1. otherwise adsorbate-free AlN(10-10) surface, reaction NH3(g) + H* → NH2* + H2(g) (exchange with a surface group; the molecule's H atom bonds to the surface group's H atom, and the rest of the molecule stays on the surface) at a surface Al atom, 1.23 nm² cell: HSE06-D3(BJ)//r2SCAN+rVV10 (remark: not checked against measurements; a higher saddle may lie on the way; the barrier may be largely the molecule's release from another site; the saddle covers only a later part of the step; the saddle may be that of another motion) activation barrier (from the adsorbed state) 1.13 eV, transition-state energy (relative to the separated reactants) -0.99 eV, reverse barrier (from the adsorbed products) 0.05 eV, overall barrier (largest rise from any state to a later one, desorption included) 1.41 eV
2. amorphous In-Ga-O with In:Ga = 1:1, Ga atom (neighbours O at 1.87, 1.90, 1.91, 1.93 and 2.29 Å; nearest metal Ga at 3.10 Å; 3.94 Å from the defect) at an O vacancy (charge +2; the missing O was bonded to 1 In and 2 Ga; nearest metals In at 2.1 Å, Ga at 2.2 Å, Ga at 2.3 Å, Ga at 2.7 Å and Ga at 3.2 Å): HSE06 on r2SCAN geometries (remark: such values missed their lab check; a learned potential made the glass; includes a lasting rearrangement of the glass) quadrupole coupling C_Q of ⁷¹Ga 26.1 MHz, field-gradient asymmetry η 0.39
3. bare Mo(110), Ta atom (bonded to 5 Cl, and to 2 Mo of the surface) of intact adsorbed TaCl5, coverage 0.89 per nm²: r2SCAN on r2SCAN+rVV10 geometries (remark: at best metastable, as a reacted form is lower) Bader charge of Ta (ground state) 1.72 e, Bader charge of Ta (with the core hole, counting its charge) 1.19 e, adsorbate's gain of Bader electrons with the core hole (which overstates the charge transfer) 1.33
4. single hydrogen atom at an oxygen vacancy site in amorphous In-Ga-Zn oxide, cation ratio In:Ga:Zn = 1:1:2, charge 0, with H bonded to Ga at 1.66 Å, Zn at 1.83 Å, In at 2.20 Å, and 2.65 Å from the nearest O: r²SCAN (remark: a learned potential made the glass) Bader charge of H -0.49 e
5. GaN(10-10) with OH and H coadsorbed one per site on all first-layer Ga and N atoms respectively, band of the O-H stretch of weakly hydrogen-bonded OH bonded to Ga (6 modes per cell), 1.0 nm² cell: r2SCAN+rVV10 harmonic wavenumber of the band's lowest mode 3707 cm-1, harmonic wavenumber of the band's highest mode 3717 cm-1
6. bare TiN(100) slab, inhibitor layer of butylphosphonic acid (bound by BuPO3H2 → PC4H10O3* + ½ H2), 1.78 nm² cell: r2SCAN+rVV10 (remark: this method missed its lab check on layers' densities and losses; its electronic state is in doubt) saturation coverage (until sites run out or further molecules gain over 2.0 eV less than the first) 5.6 molecules per nm²
7. gaseous AlH(OH), name: hydrido(hydroxo)aluminium: ωB97M-V without VV10//ωB97X-D3(BJ) (remark: not checked against measurements) mean static electronic polarizability 6.56 Å³
8. diamond cubic silicon, O–H complex (O<sub>i</sub>–H<sub>i</sub>), charge 0, spin 1/2, about Cs symmetry, nucleus: Si with 1 H at 1.72 Å and 3 Si at 2.32 Å, with the most spin: r2SCAN on HSE06 geometries (remark: this charge is never the stable one; probably depends on the cell's size) net spin on the atom (in its Voronoi cell) 0.198 electrons
9. glassy InGaZnO<sub>4</sub>, Ga atom (with a share of the trapped electrons; neighbours O at 1.86, 1.88 and 1.97 Å; nearest metal Zn at 2.32 Å; 2.62 Å from the defect) at an O vacancy holding one H (charge -1; as H on metal; the missing O was bonded to 1 Ga and 2 Zn; nearest metals Zn at 1.9 Å, Ga at 2.0 Å, Zn at 2.1 Å, Ga at 2.6 Å and Zn at 2.9 Å): r²SCAN (remark: not checked against measurements; a learned potential made the glass; metals trap two of the electrons, and in HSE06 such forms are almost never as stable as charge +1; includes a lasting rearrangement of the glass; without the cell's charged background, about 0.2 eV higher per unit of positive charge; with the core hole its sign may differ) initial-state Ga 1s binding-energy shift (relative to its element's mean in the defect-free film) -0.05 eV, initial-state Ga 1s binding-energy shift (relative to the same atom without the defect) -0.20 eV
10. isolated neutral S–Zr diatomic system, lowest electronic state found, positive if the Zr end is positive: scalar-relativistic r2SCAN dipole moment (0.2 Å apart) 0.09 D, dipole moment (0.25 Å apart) -1.00 D, dipole moment (0.3 Å apart) -2.39 D, dipole moment (0.35 Å apart) -3.51 D, dipole moment (0.4 Å apart) -1.17 D, dipole moment (0.45 Å apart) 2.53 D
11. WCl<sub>3</sub>⁻ formation by gas-phase elimination of atomic O from WOCl<sub>3</sub>⁻: ωB97M-V//ωB97X-D3(BJ) (remark: not checked against measurements) dissociation energy at 0 K 7.54 eV
12. lone Ta atom on a substrate-free pristine 1T-PtS<sub>2</sub> single layer: RPBE on r2SCAN+rVV10 geometries (remark: the same calculation in r2SCAN+rVV10 missed its lab check; may not be converged) binding energy (at its deepest site, against the free atom, positive if bound) 7.13 eV, energy relative to the free atom (at the transition state for passing through) -4.47 eV